Computed values

| formula | case | functional | remark | bond dissociation energy (BDE) at 0 K [eV] |
|---|---|---|---|---|
| cleavage of the ReO(NH₂)–O bond in gas-phase ReO₂(NH₂) | - | B2GP-PLYP-D3(BJ)//ωB97X-D3(BJ) | not checked against measurements | 7.45 |
| the gas-phase dissociation ZnCl(hmds) → ZnCl + hmds | hmds: bis(trimethylsilyl)amido | ωB97M-V//ωB97X-D3(BJ) | not checked against measurements | 3.94 |
| the gas-phase dissociation SnH2(NHMe2) → SnH(NHMe2) + H | - | B2GP-PLYP-D3(BJ)//ωB97X-D3(BJ) | not checked against measurements | 2.68 |
| gas-phase dissociation Zr(NMe2)4 → Zr(NMe2)3 + NMe2 | - | PBE0-D3(BJ)//ωB97X-D3(BJ) | not checked against measurements | 3.64 |
| the gas-phase dissociation GeH3(NHtBu) → GeH3 + NHtBu | - | PBE0-D3(BJ)//ωB97X-D3(BJ) | not checked against measurements | 3.17 |
| gas-phase dissociation Co(EtCp) → Co + EtCp | - | r²SCAN-D4//ωB97X-D3(BJ) | not checked against measurements | 2.74 |
| the gas-phase dissociation CuCp(PH3) → Cu(PH3) + Cp | - | r²SCAN-D4//ωB97X-D3(BJ) | not checked against measurements | 3.63 |
| the gas-phase dissociation Ru(CO)4(NCMe) → Ru(CO)3(NCMe) + CO | NCMe: acetonitrile | PBE0-D3(BJ)//ωB97X-D3(BJ) | not checked against measurements | 1.24 |
| the gas-phase dissociation ZnCl2(OH2) → ZnCl2 + H2O | - | ωB97M-V//ωB97X-D3(BJ) | not checked against measurements | 0.54 |
| RuO₂(OH) → RuO₂ + OH (gas phase) | - | r²SCAN-D4//ωB97X-D3(BJ) | not checked against measurements | 3.78 |
| Ir(CO)(N₂) → Ir(N₂) + CO (gas phase) | - | PBE0-D3(BJ)//ωB97X-D3(BJ) | not checked against measurements | 3.00 |
| the gas-phase dissociation Zr(allyl)Cl3 → ZrCl3 + allyl | - | B2GP-PLYP-D3(BJ)//ωB97X-D3(BJ) | not checked against measurements | 2.85 |
| the gas-phase dissociation BHBr2 → BHBr + Br | - | PBE0-D3(BJ)//ωB97X-D3(BJ) | not checked against measurements | 4.38 |
| gas-phase dissociation AlH3(NMe3) → AlH3 + NMe3 | - | r²SCAN-D4//ωB97X-D3(BJ) | not checked against measurements | 1.40 |
| In(SiCl₃)Cl₂ → InCl₂ + SiCl₃ (gas phase) | - | B2GP-PLYP-D3(BJ)//ωB97X-D3(BJ) | not checked against measurements | 2.55 |
| TaF₃(OH) → TaF₃ + OH (gas phase) | - | B2GP-PLYP-D3(BJ)//ωB97X-D3(BJ) | not checked against measurements | 4.74 |